compound  case  method  remark  log10 of the forward rate constant from the adsorbed state (s⁻¹) at 250 °C
amorphous HfO₂ with 6.7 OH/nm²  reaction O-H* + HfCp(OMe)3 → O-Hf(C5H5)(OMe)2* + MeOH (HfCp(OMe)3 = (cyclopentadienyl)trimethoxohafnium) at a full inhibitor layer of bis(dimethylamino)dimethylsilane (bound by SiMe2(NMe2)2 + H* → SiC4H12N* + C2H7N; 1.7 per nm²), A = 1.19 nm², P = 10 Pa  transition-state theory on ωB97M-V//r²SCAN+rVV10  not checked against measurements; from a constrained structure, not a true saddle; includes a rearrangement of the surface; one patch of a glass that a learned potential made; the top may be a constrained point on the way into the layer; with estimated vibrations  0.2
clean TiN(100)  reaction [C2H6N]* + Ru(C6H6)(chd) → [C2H6N]Ru(C6H6)* + chd (Ru(C6H6)(chd) = (benzene)(1,3-cyclohexadiene)ruthenium) at a full inhibitor layer of bis(dimethylamino)dimethylsilane (bound by SiMe2(NMe2)2 → SiC4H12N* + C2H6N*; 1.1 per nm²), less one molecule per cell,, A = 1.78 nm², P = 10 Pa  transition-state theory on rev-vdW-DF2//r²SCAN+rVV10  not checked against measurements; from a constrained structure, not a true saddle; its electronic state is in doubt; with estimated vibrations  -23.6
W(110) (clean surface)  reaction [S]* + Hf(NMe2)4 → NMe2* + [S]Hf(NMe2)3* (Hf(NMe2)4 = tetrakis(dimethylamido)hafnium) at a full inhibitor layer of benzenethiol (bound by PhSH → C6H5* + S* + ½ H2; 2.0 per nm²), A = 1.48 nm², P = 10 Pa  transition-state theory on rev-vdW-DF2//r²SCAN+rVV10  not checked against measurements; an unconfirmed saddle; with estimated vibrations  -7.5
a-MoO₃ with 4.1 OH/nm² (Mo native oxide model)  reaction Ru(EtCp)(NC4H4) → C11H12NRu* + H* (by C-H scission; Ru(EtCp)(NC4H4) = (ethylcyclopentadienyl)(pyrrolyl)ruthenium), A = 1.46 nm², P = 10 Pa  transition-state theory on optB88-vdW//r²SCAN+rVV10  r2SCAN+rVV10 missed its lab check on sticking probabilities; an upper limit; from a constrained structure, not a true saddle; its electronic state is in doubt; one patch of a glass that a learned potential made; with estimated vibrations  -12.4
amorphous SiO₂ with 4.1 OH/nm²  reaction [C11H19O2]* + Ru(tmm)(CO)3 → [C11H19O2]Ru(tmm)(CO)2* + CO (Ru(tmm)(CO)3 = tricarbonyl(trimethylenemethane)ruthenium) at a full inhibitor layer of 2,2,6,6-tetramethyl-3,5-heptanedione (enol) (bound by Hthd + OH* → C11H19O2* + H2O; 1.4 per nm²), A = 1.45 nm², P = 10 Pa  transition-state theory on ωB97M-V//r²SCAN+rVV10  not checked against measurements; an unconfirmed saddle; one patch of a glass that a learned potential made; the reference layer relaxed to a lower form; the slab has a lower form; with estimated vibrations  -10.5
amorphous Ta₂O₅ with 4.7 OH/nm²  reaction O-[C5H13O2Si]* + Ru(EtCp)2 → O-Ru(EtCp)* + [C5H13O2Si]EtCp (Ru(EtCp)2 = bis(ethylcyclopentadienyl)ruthenium) at a full inhibitor layer of trimethoxy(propyl)silane (bound by Si(nPr)(OMe)3 + H* → SiC5H13O2* + CH4O; 1.6 per nm²), less one molecule per cell,, A = 1.27 nm², P = 10 Pa  transition-state theory on rev-vdW-DF2//r²SCAN+rVV10  not checked against measurements; from a constrained structure, not a true saddle; one patch of a glass that a learned potential made; the slab has a lower form; with estimated vibrations  -39.3
adsorbate-free amorphous Al₂O₃  reaction O-[C4H12NSi]* + HfCl4 → O-HfCl3* + [C4H12NSi]Cl* at a full inhibitor layer of (dimethylamino)trimethylsilane (bound by SiMe3(NMe2) → SiC4H12N* + CH3*; 0.9 per nm²), A = 1.11 nm², P = 10 Pa  transition-state theory on HSE06-D3(BJ)//r²SCAN+rVV10  not checked against measurements; from a constrained structure, not a true saddle; one patch of a glass that a learned potential made; with estimated vibrations  -11.6
Mo(110) (clean surface)  reaction GaCl3 → GaCl2* + Cl* at a full inhibitor layer of (dimethylamino)trimethylsilane (bound by SiMe3(NMe2) → SiC5H14N* + ½ H2; 2.0 per nm²), A = 1.54 nm², P = 10 Pa  transition-state theory on optB88-vdW//r²SCAN+rVV10  not checked against measurements; a lower path may exist; from a constrained structure, not a true saddle; the inhibitors move aside, over an unknown barrier; the top may be a constrained point on the way into the layer; with estimated vibrations  -4.6
NH₂/NH-terminated amorphous Si₃N₄ (4.3 NH₂/nm², 4.3 NH/nm²)  reaction N-H* + Ta(NtBu)(NMe2)3 → N-Ta(NHtBu)(NMe2)3* (Ta(NtBu)(NMe2)3 = (tert-butylimido)tris(dimethylamido)tantalum), A = 1.16 nm², P = 10 Pa  transition-state theory on HSE06-D3(BJ)//r²SCAN+rVV10  r2SCAN+rVV10 missed its lab check on sticking probabilities; crowded by its periodic images; its edge-sharing tetrahedra may be unusually reactive; one patch of a glass that a learned potential made; the slab has a lower form; with estimated vibrations  5.0
clean TiC(100)  reaction SiMe3(NMe2) → C5H14NSi* + H* (by C-H scission; SiMe3(NMe2) = (dimethylamino)trimethylsilane), A = 1.21 nm², P = 10 Pa  transition-state theory on optB88-vdW//r²SCAN+rVV10  r2SCAN+rVV10 missed its lab check on sticking probabilities; with estimated vibrations  0.5
hydroxylated m-ZrO₂(1̄11) with 4.5 bridging OH/nm²  reaction C6H6N* + H2 → aniline + H* at a full inhibitor layer of aniline (bound by aniline + OH* → C6H6N* + H2O; 2.3 per nm²), A = 1.33 nm², P = 10 Pa  transition-state theory on optB88-vdW//r²SCAN+rVV10  r2SCAN+rVV10 missed its lab check on layers' densities and losses; with estimated vibrations  1.6
a-Si₂N₂O with NH₂, OH and NH surface densities of 1.7, 3.4 and 3.4 nm⁻²  reaction Ru(tmm)(CO)3 → RuC7H6O3* (in which the surface's Si-N bond parts; Ru(tmm)(CO)3 = tricarbonyl(trimethylenemethane)ruthenium), A = 1.18 nm², P = 10 Pa  transition-state theory on rev-vdW-DF2//r²SCAN+rVV10  this method missed its lab check on sticking probabilities; its edge-sharing tetrahedra may be unusually reactive; one patch of a glass that a learned potential made; the slab has a lower form; with estimated vibrations  -7.1
bare Ru(0001)  reaction [C4H9S]* + Hf(NMe2)4 → NMe2* + [C4H9S]Hf(NMe2)3 (Hf(NMe2)4 = tetrakis(dimethylamido)hafnium) at a full inhibitor layer of butanethiol (bound by BuSH → C4H9S* + ½ H2; 5.7 per nm²), less one molecule per cell,, 1.57 nm² cell, gas at 10 Pa  transition-state theory on optB88-vdW//r²SCAN+rVV10  not checked against measurements; from a constrained structure, not a true saddle; with estimated vibrations  -37.1
Si(100)-(2×1), with one H on each dimer atom  reaction Si-H* + Ge2H6 → Si-GeH3* + GeH4, 1.18 nm² cell, gas at 10 Pa  transition-state theory on rev-vdW-DF2//r²SCAN+rVV10  this method missed its lab check on sticking probabilities; with estimated vibrations  -7.6
amorphous TiO₂ with 4.1 OH/nm²  reaction HfCp2Cl2 → Hf(C5H5)2Cl* + Cl* (HfCp2Cl2 = dichlorobis(cyclopentadienyl)hafnium), A = 1.46 nm², P = 10 Pa  transition-state theory on rev-vdW-DF2//r²SCAN+rVV10  this method missed its lab check on sticking probabilities; one patch of a glass that a learned potential made  11.4